When MnP-type IrSi [Pnma] is calculated with r²SCAN, the magnetic moment is 0.00 Bohr magnetons per atom.
We ran r²SCAN on Na₅Pd₂Tl₅ [R3̄m] and found that its magnetic moment is 0.00 Bohr magnetons per atom.
We ran r²SCAN on KSbP2S6 [P21] and found that its magnetic moment is 0.00 Bohr magnetons per atom.
We ran r²SCAN on CaCrLaO₆Ti [Pc] and found that its magnetic moment is 0.00 Bohr magnetons per atom.
We ran r²SCAN on AsScTi [P4/nmm] (remark: the magnetic order is undecided) and found that its magnetic moment is 0.00 Bohr magnetons per atom.
When In₂Se [P3̄m1] is calculated with HSE06+D3, the magnetic moment is 0.00 Bohr magnetons per atom.
When NaO₆Sr₃Ta [R3̄c] is calculated with r2SCAN+rVV10, the magnetic moment is 0.00 Bohr magnetons per atom.
We ran PBEsol on Sr2La2O5 [Cmce] and found that its magnetic moment is 0.00 Bohr magnetons per atom.